## a free-standing (101) film of 5 cation layers cut from tetragonal (P42/nmc) ZrO2, indexed on a 3.6 × 3.6 × 5.2 Å cell, with 3 H2O taken up on each face per 45 Å² cell
r2SCAN+rVV10 results
remark: this method missed its lab check
surface energy (mean of both faces, relative to the crystal and free H2O at 0 K): 0.05 J/m²
energy change from the bare film (per H2O taken up, negative if favorable): -1.335 eV

## a free-standing (-111) film of 5 cation layers cut from monoclinic (P21/c) Hf0.5Zr0.5O2, Hf and Zr in alternate planes, with 3 H2O taken up on each face per 44 Å² cell
PBEsol on r2SCAN+rVV10 geometries results
remark: the same calculation in r2SCAN+rVV10 missed its lab check
surface energy (mean of both faces, relative to the crystal and free H2O at 0 K): -0.20 J/m²
energy change from the bare film (per H2O taken up, negative if favorable): -1.211 eV